Relaxed structures from a DFT study of randomly placed V atoms on Si sites in V3Si (Pm-3n); 6.2 per 100 lattice sites, or 25% of the Si sites

They can include metastable forms, forms that only their symmetry keeps from distorting, and reference structures, such as a clean host or a free molecule. Many lattices were held, and may come from another functional. Learned potentials proposed many of the starting structures, and made any amorphous part.

A periodic cell (36 Si and 156 V atoms), relaxed in PBEsol with the lattice free:
192
Lattice="0.002 -9.3238 -9.3153 -0.0025 -9.3245 9.3162 -13.9816 -0.0004 0.0034" pbc="T T T"
V -9.326 -9.325 -9.306
Si -7.012 -11.651 -6.95
Si -11.633 -11.641 -6.982
V -12.81 -9.317 -7.003
V -10.482 -9.312 -6.963
V -8.165 -9.311 -6.971
V -5.825 -9.314 -6.97
V -3.502 -9.281 -6.966
V -1.163 -9.285 -7.019
Si -6.991 -6.979 -6.951
V -13.972 -11.653 -5.843
V -9.332 -11.626 -5.801
V -4.69 -11.64 -5.812
V -13.978 -6.97 -5.827
V -9.324 -7.014 -5.814
V -4.657 -6.997 -5.813
V -11.644 -12.824 -4.665
V -2.328 -12.822 -4.666
V -2.357 -10.475 -4.666
V -13.979 -9.311 -4.658
V -11.651 -8.166 -4.658
V -2.349 -8.16 -4.659
V -11.666 -5.823 -4.654
V -2.31 -5.819 -4.666
Si -9.328 -4.674 -4.657
Si -9.323 -13.976 -4.648
V -4.681 -13.988 -4.622
V -7.016 -12.813 -4.627
V -11.646 -10.474 -4.643
V -6.994 -10.477 -4.631
Si -9.316 -9.318 -4.638
Si -4.685 -9.302 -4.638
V -7.005 -8.159 -4.641
V -6.99 -5.825 -4.63
V -13.961 -11.668 -3.479
V -9.317 -11.644 -3.498
V -4.687 -11.631 -3.472
V -13.979 -6.973 -3.492
V -9.314 -6.997 -3.488
V -4.683 -6.969 -3.489
V -12.808 -4.657 -2.351
V -5.824 -4.697 -2.355
V -3.482 -4.657 -2.365
Si -11.657 -16.323 -2.309
V -6.992 -16.303 -2.326
V -12.803 -13.983 -2.313
V -10.486 -13.996 -2.322
V -8.163 -13.965 -2.324
V -5.825 -13.953 -2.292
V -3.497 -14.01 -2.286
V -1.151 -14.012 -2.31
Si -11.627 -11.655 -2.316
V -2.332 -11.657 -2.307
Si -7.011 -11.639 -2.313
V -12.821 -9.331 -2.324
V -10.5 -9.316 -2.341
V -8.162 -9.322 -2.322
V -5.829 -9.336 -2.317
V -3.491 -9.315 -2.335
V -1.165 -9.309 -2.308
Si -11.652 -6.989 -2.339
Si -7.002 -7.011 -2.325
Si -2.329 -6.984 -2.349
V -10.496 -4.654 -2.339
V -8.166 -4.682 -2.32
V -1.153 -4.662 -2.341
V -6.993 -2.353 -2.324
V -9.331 -16.293 -1.159
V -4.633 -16.295 -1.152
V -13.962 -11.666 -1.157
V -9.32 -11.651 -1.163
V -4.674 -11.662 -1.159
V -13.975 -7.01 -1.16
V -9.345 -7.006 -1.171
V -4.652 -7.013 -1.178
V -9.354 -2.355 -1.159
V -4.624 -2.345 -1.173
V -0.005 -2.314 -1.162
V -13.967 -16.299 -1.146
V -4.643 -18.628 0.003
V -11.658 -17.483 0.003
V -6.985 -17.469 0.024
V -2.308 -17.47 0.02
V -11.637 -15.142 0.009
V -6.995 -15.144 0.032
V -2.33 -15.141 0
Si -13.971 -13.992 0.027
Si -9.324 -13.965 0.011
Si -4.663 -13.975 0.036
V -11.644 -12.816 0.01
V -6.999 -12.823 -0.005
V -2.323 -12.829 0.024
V -11.637 -10.488 0.028
V -7.004 -10.484 0.004
V -2.33 -10.485 0.026
Si -13.976 -9.335 0.018
Si -9.319 -9.33 -0.008
Si -4.668 -9.339 -0.004
V -11.647 -8.162 -0.011
V -6.986 -8.165 -0.004
V -2.343 -8.158 -0.017
V -11.652 -5.839 -0.017
V -7.004 -5.827 -0.013
V -2.316 -5.838 -0.023
Si -13.961 -4.658 -0.033
Si -9.337 -4.681 -0.001
V -4.658 -4.682 -0.028
V -11.633 -3.492 0.008
V -7.013 -3.509 0.036
V -2.303 -3.499 -0.028
V -11.655 -1.165 -0.014
V -6.986 -1.173 0.033
V -2.303 -1.151 -0.038
V -0.006 -6.987 1.149
V -13.956 -2.319 1.15
V -13.98 -16.329 1.164
V -9.319 -16.3 1.172
V -4.668 -16.296 1.182
V -4.65 -11.652 1.175
V -0.013 -11.667 1.166
V -9.324 -11.647 1.175
V -9.325 -7.002 1.168
V -4.687 -7.009 1.15
V -9.317 -2.345 1.171
V -4.68 -2.326 1.168
Si -11.651 -16.301 2.333
Si -2.33 -16.286 2.332
V -12.81 -13.978 2.337
V -10.478 -13.978 2.332
V -8.159 -13.974 2.34
V -5.841 -13.975 2.341
V -3.499 -13.974 2.342
V -1.164 -13.974 2.338
Si -11.648 -11.669 2.332
Si -6.994 -11.654 2.319
Si -2.335 -11.664 2.334
V -12.801 -9.337 2.333
V -10.492 -9.337 2.319
V -8.148 -9.322 2.315
V -5.842 -9.33 2.316
V -3.507 -9.346 2.322
V -1.186 -9.331 2.333
V -11.644 -7.007 2.324
Si -7 -7.004 2.315
V -2.351 -7.012 2.323
V -10.49 -4.661 2.341
V -8.168 -4.681 2.333
V -5.85 -4.665 2.348
V -3.509 -4.656 2.326
V -1.155 -4.655 2.292
V -12.804 -4.649 2.306
V -2.333 -2.295 2.294
V -13.981 -11.666 3.476
V -9.307 -11.676 3.5
V -4.681 -11.677 3.491
V -9.299 -6.984 3.501
V -4.697 -7.013 3.504
V -0.002 -7.031 3.491
Si -4.658 -13.993 4.643
V -2.322 -12.826 4.642
V -11.656 -10.485 4.632
V -2.32 -10.487 4.631
Si -9.322 -9.33 4.632
Si -4.664 -9.349 4.638
Si -13.978 -13.978 4.654
V -11.657 -12.82 4.658
V -6.994 -12.823 4.653
V -6.998 -10.501 4.66
Si -13.98 -9.353 4.665
V -11.663 -8.169 4.669
V -6.985 -8.157 4.652
V -2.329 -8.171 4.668
V -11.634 -5.844 4.686
V -7.009 -5.834 4.652
V -2.324 -5.847 4.68
V -13.956 -4.688 4.657
V -13.971 -11.665 5.812
V -9.327 -11.653 5.823
V -4.644 -11.665 5.824
V -13.975 -7.031 5.83
V -9.341 -6.997 5.822
V -4.645 -7.018 5.831
Si -11.667 -11.66 6.977
Si -2.305 -11.661 6.956
V -12.806 -9.336 7.003
V -10.482 -9.328 6.973
V -8.167 -9.327 6.969
V -5.811 -9.328 6.972
V -3.485 -9.332 6.969
V -1.159 -9.337 6.997
Si -2.312 -7.011 7.006
Si -13.971 -9.314 9.304

A periodic cell (36 Si and 156 V atoms), relaxed in PBEsol with the lattice free:
192
Lattice="4.6615 -9.3281 4.6614 13.9646 4.6553 0.0024 -0.0006 4.6642 13.985" pbc="T T T"
Si 13.963 4.658 0.023
V 9.33 2.341 1.164
V 13.95 2.335 1.172
Si 6.966 -2.355 2.337
Si 2.32 -2.342 2.336
V 1.169 -0.011 2.334
V 3.485 0.002 2.33
V 5.819 -0.025 2.339
V 8.142 -0.024 2.341
V 12.79 0.009 2.348
V 15.133 -0.017 2.35
V 6.974 2.335 2.337
Si 11.647 2.347 2.339
V 12.795 4.675 2.334
V 10.473 0.03 2.35
V 4.645 -2.343 3.521
V 9.294 -2.331 3.507
V 13.98 -2.322 3.501
V 9.315 2.33 3.491
V 13.959 2.329 3.499
V 4.616 2.351 3.502
V 11.649 1.173 4.639
V 11.64 3.51 4.65
Si 13.955 4.665 4.649
V 6.985 -8.175 4.673
V 6.986 -5.821 4.666
V 11.665 -5.826 4.653
Si 4.645 -4.678 4.663
V 9.311 -4.659 4.679
Si 13.996 -4.657 4.666
V 2.349 -3.49 4.658
V 6.961 -3.491 4.678
V 11.665 -3.509 4.695
V 16.313 -3.496 4.659
V 2.311 -1.158 4.661
V 7.007 -1.166 4.668
V 11.637 -1.175 4.679
V 16.286 -1.175 4.67
V 4.649 -0.004 4.683
Si 9.33 0.014 4.669
Si 13.973 0.009 4.671
V 2.311 1.168 4.662
V 6.998 1.16 4.681
V 6.97 3.493 4.687
V 4.644 -6.99 5.823
V 9.282 -6.999 5.838
V 4.658 -2.346 5.826
V 9.327 -2.309 5.828
V 13.962 -2.325 5.829
V 4.67 2.339 5.833
V 9.299 2.339 5.824
V 13.971 2.351 5.815
Si 6.948 -6.989 6.997
V 3.491 -4.68 6.993
V 5.819 -4.652 6.971
V 8.149 -4.663 7.016
V 12.8 -4.652 6.982
V 15.138 -4.683 7.001
V 10.475 -4.632 7.029
Si 2.329 -2.346 6.991
Si 6.993 -2.333 7.002
Si 11.645 -2.317 7.005
Si 16.282 -2.337 6.983
V 1.165 -0.003 6.97
V 3.491 -0.007 7.022
V 5.817 -0.006 7.017
V 8.162 -0.008 6.979
V 10.489 -0.002 6.985
V 12.796 -0.006 6.983
V 15.128 -0.016 6.986
Si 2.339 2.336 6.992
Si 6.984 2.305 7.01
Si 11.638 2.329 6.958
V 8.142 4.634 6.982
V 12.817 4.648 6.982
V 10.467 4.664 6.979
V 9.316 2.317 8.148
V 4.634 -6.995 8.156
V 9.323 -2.352 8.161
V 4.662 -2.319 8.151
V 13.959 -2.333 8.153
V 4.648 2.295 8.162
V 13.96 2.306 8.153
V 13.965 6.979 8.152
V 6.99 -5.826 9.325
Si 4.657 -4.663 9.299
Si 9.303 -4.657 9.347
Si 13.972 -4.667 9.309
V 6.974 -3.5 9.325
V 11.647 -3.51 9.308
V 16.304 -3.507 9.295
V 2.346 -1.177 9.328
V 6.982 -1.177 9.317
V 11.639 -1.178 9.334
V 16.304 -1.172 9.3
Si 4.673 -0.018 9.344
Si 9.311 -0.017 9.293
Si 13.972 -0.023 9.309
V 2.348 1.146 9.328
V 6.991 1.143 9.326
V 11.641 1.171 9.292
V 16.289 1.152 9.321
V 2.319 3.5 9.32
V 6.967 3.487 9.317
V 11.637 3.482 9.296
Si 4.645 4.635 9.315
V 13.986 4.639 9.318
V 9.295 4.662 9.318
V 11.642 5.84 9.293
V 4.678 -6.991 10.481
V 4.662 -2.354 10.48
V 9.303 -2.328 10.501
V 13.97 -2.348 10.492
V 4.663 2.331 10.471
V 9.288 2.311 10.478
V 13.992 2.297 10.486
V 14 6.987 10.497
V 5.811 -4.668 11.633
Si 6.969 -2.336 11.646
Si 16.313 -2.34 11.613
V 3.497 -0.014 11.643
V 8.147 -0.013 11.626
V 10.472 -0.009 11.615
V 12.821 -0.007 11.645
V 15.14 -0.006 11.643
V 17.468 0.001 11.637
V 11.649 2.331 11.639
V 5.815 4.643 11.629
V 3.489 4.652 11.632
V 10.48 -4.696 11.671
V 8.142 -4.648 11.667
V 11.639 -2.351 11.654
V 5.817 -0.008 11.677
Si 2.35 2.318 11.657
Si 6.972 2.315 11.651
Si 16.31 2.319 11.658
V 15.142 4.645 11.679
V 8.14 4.657 11.681
V 10.463 4.677 11.665
V 12.821 4.664 11.678
V 11.65 7.017 11.653
V 9.286 -2.358 12.82
V 4.657 -2.319 12.832
V 13.992 -2.324 12.811
V 4.656 2.304 12.826
V 9.304 2.347 12.809
V 13.976 2.337 12.815
V 9.314 6.985 12.821
V 13.989 6.99 12.829
V 4.664 -4.654 13.985
V 6.998 -3.503 13.982
V 11.617 -3.498 14.005
V 6.966 -1.177 13.983
V 11.667 -1.177 13.998
V 16.29 -1.164 13.954
Si 4.654 -0.004 13.989
V 9.309 -0.013 13.966
Si 13.979 0.014 13.98
V 2.36 1.166 14.004
V 6.968 1.169 13.982
V 11.659 1.162 13.974
V 16.299 1.167 14.002
V 2.321 3.494 13.988
V 6.997 3.488 13.992
V 11.638 3.492 13.984
V 16.315 3.483 13.995
V 4.647 4.64 13.972
Si 9.322 4.667 14.009
Si 13.986 4.663 14.015
V 6.985 5.811 13.989
V 11.649 5.834 14.003
V 11.644 8.155 13.986
V 9.309 -2.357 15.147
V 13.954 -2.31 15.147
V 4.647 2.319 15.143
V 4.652 -2.311 15.156
V 9.296 2.321 15.154
V 13.965 2.333 15.171
V 5.827 -4.676 16.345
Si 11.638 -2.354 16.332
Si 6.978 -2.343 16.322
V 3.509 0.006 16.317
V 5.815 -0.015 16.325
V 8.14 -0.001 16.312
V 10.489 -0.025 16.318
V 12.812 -0.027 16.328
V 15.129 0.031 16.311
V 17.472 0.02 16.342
V 11.638 2.333 16.335
Si 16.303 2.347 16.327
V 4.651 -2.341 17.499
V 9.31 -2.332 17.49

A periodic cell (36 Si and 156 V atoms), relaxed in PBEsol with the lattice free:
192
Lattice="0.0009 -9.3219 -9.323 -0.0088 -9.3189 9.3201 -13.9626 -4.6662 0.0066" pbc="T T T"
V -4.634 -11.662 -8.169
V -9.327 -11.648 -8.153
V -12.794 -13.987 -7.018
V -10.478 -13.982 -6.975
V -8.157 -13.983 -6.974
Si -2.317 -11.653 -7.001
Si -11.663 -11.646 -7.003
V -6.984 -11.629 -7.016
V -5.812 -9.302 -7.007
V -3.487 -9.336 -6.981
V -1.163 -9.315 -6.998
V -13.959 -16.331 -5.814
V -9.336 -11.644 -5.83
V -4.649 -11.625 -5.843
V -0.002 -6.977 -5.826
V -11.663 -17.481 -4.679
V -11.624 -15.158 -4.668
V -4.655 -13.979 -4.678
V -11.641 -12.807 -4.665
V -7 -12.813 -4.671
V -2.316 -12.804 -4.668
V -11.657 -10.497 -4.667
V -6.978 -10.482 -4.668
V -2.345 -10.485 -4.664
Si -4.661 -9.296 -4.664
V -0.007 -9.32 -4.664
V -6.989 -8.156 -4.655
V -2.331 -8.157 -4.658
V -2.322 -5.825 -4.653
V -7.006 -15.156 -4.638
Si -9.318 -13.972 -4.644
Si -9.324 -9.311 -4.644
V -9.288 -16.309 -3.497
V -4.66 -16.317 -3.508
V -0.017 -11.67 -3.496
V -9.298 -11.641 -3.492
V -4.637 -11.632 -3.502
V -9.311 -6.974 -3.484
V -4.655 -6.979 -3.501
V -0.037 -6.974 -3.492
V -12.809 -18.669 -2.323
V -10.48 -18.673 -2.327
V -8.137 -18.64 -2.332
V -11.64 -16.329 -2.325
Si -6.965 -16.334 -2.309
Si -2.333 -16.318 -2.327
V -12.811 -13.996 -2.301
V -10.471 -13.974 -2.321
V -8.141 -13.999 -2.306
V -5.825 -14.002 -2.324
V -3.491 -13.978 -2.336
V -1.172 -13.979 -2.33
V -6.966 -11.652 -2.313
V -11.652 -11.644 -2.321
Si -2.323 -11.645 -2.324
V -12.811 -9.312 -2.33
V -10.493 -9.325 -2.325
V -8.122 -9.335 -2.335
V -5.811 -9.302 -2.328
V -3.49 -9.322 -2.342
V -1.168 -9.314 -2.306
Si -11.639 -6.996 -2.327
Si -6.979 -6.991 -2.347
Si -2.353 -6.989 -2.327
V -5.815 -4.674 -2.335
V -3.482 -4.656 -2.346
V -1.162 -4.678 -2.326
V -9.302 -16.312 -1.152
V -0.01 -16.329 -1.163
V -9.308 -11.659 -1.161
V -0.01 -11.652 -1.157
V -4.627 -11.63 -1.151
V -9.298 -7.012 -1.169
V -4.664 -6.994 -1.173
V -0.033 -6.993 -1.169
V -0.004 -2.314 -1.169
V -4.639 -16.311 -1.145
V -11.642 -22.161 0.009
V -11.648 -19.81 -0.008
V -6.972 -19.799 -0.03
Si -4.639 -18.651 -0.002
V -9.31 -18.64 0.016
V -11.654 -17.482 0.021
V -6.954 -17.473 0.025
V -2.345 -17.478 0.005
V -11.643 -15.156 0.007
V -7.013 -15.144 0.006
V -2.327 -15.142 0.002
Si -9.335 -13.976 0.024
V -4.66 -13.976 0.022
Si -0.011 -13.988 -0.003
V -11.653 -12.805 0.003
V -7.006 -12.82 0.037
V -2.322 -12.806 0.005
V -11.651 -10.5 0.012
V -6.965 -10.493 0.028
V -2.345 -10.482 0.009
Si -9.316 -9.336 -0.012
Si -4.65 -9.302 0.006
Si -0.017 -9.321 0.016
V -11.644 -8.171 -0.018
V -6.994 -8.168 -0.027
V -2.329 -8.151 0.001
V -11.643 -5.83 -0.004
V -6.953 -5.84 -0.015
V -2.318 -5.835 -0.01
V -9.299 -4.684 -0.005
Si -4.627 -4.663 -0.029
Si -0.003 -4.654 0.005
V -6.956 -3.502 -0.026
V -2.312 -3.491 -0.008
V -2.317 -1.173 -0.005
V -0.026 -16.325 1.144
V -13.956 -16.316 1.17
V -9.331 -16.295 1.178
V -4.658 -16.318 1.167
V -13.953 -11.658 1.17
V -9.321 -11.647 1.172
V -4.666 -11.632 1.177
V -9.334 -7.028 1.162
V -4.644 -6.984 1.168
V -0.016 -2.317 1.151
V -12.818 -18.631 2.321
Si -6.992 -16.297 2.344
Si -2.338 -16.31 2.334
V -12.8 -13.982 2.331
V -8.165 -13.981 2.328
V -3.494 -13.974 2.344
V -1.16 -13.986 2.317
Si -11.639 -11.654 2.34
Si -6.985 -11.662 2.348
Si -2.326 -11.648 2.333
V -8.157 -9.351 2.31
V -12.817 -9.338 2.343
V -10.489 -9.319 2.316
V -5.822 -9.333 2.347
V -3.49 -9.306 2.336
V -1.16 -9.324 2.332
Si -11.66 -7.003 2.309
V -6.989 -7.011 2.326
Si -2.313 -6.99 2.322
V -5.817 -4.662 2.293
V -3.491 -4.662 2.309
V -1.16 -4.659 2.339
V -10.493 -18.644 2.351
V -8.158 -18.61 2.359
Si -11.643 -16.313 2.354
V -10.486 -13.983 2.37
V -5.824 -13.981 2.363
V -13.967 -16.321 3.511
V -9.309 -16.324 3.511
V -4.667 -16.285 3.493
V -9.307 -11.662 3.504
V -4.651 -11.676 3.495
V -9.346 -6.976 3.496
V -4.637 -7.011 3.495
V -0.004 -6.985 3.512
V -11.663 -17.484 4.683
V -11.627 -15.136 4.673
V -6.981 -15.143 4.66
V -13.961 -13.988 4.675
Si -9.298 -13.995 4.654
Si -4.655 -13.981 4.67
Si -0.018 -13.975 4.651
V -11.612 -12.826 4.659
V -6.997 -12.824 4.659
V -2.328 -12.819 4.66
V -11.66 -10.495 4.672
V -6.976 -10.485 4.653
V -2.333 -10.482 4.665
V -9.311 -9.326 4.65
Si -4.654 -9.343 4.661
V -6.958 -8.152 4.674
V -2.349 -8.16 4.661
V -2.318 -5.829 4.656
Si -0.011 -4.666 4.662
V -9.314 -11.666 5.824
V -4.651 -11.662 5.819
V -0.013 -11.654 5.821
V -0.016 -6.988 5.828
V -12.808 -13.991 7.025
V -10.468 -13.998 6.973
V -8.148 -13.992 6.969
Si -11.649 -11.675 6.999
Si -6.977 -11.662 6.973
Si -2.337 -11.66 6.991
V -5.806 -9.342 6.994
V -3.502 -9.331 6.981
V -1.174 -9.327 7
V -4.661 -11.645 8.145
V -9.304 -11.659 8.155
Si -0.021 -9.321 9.32
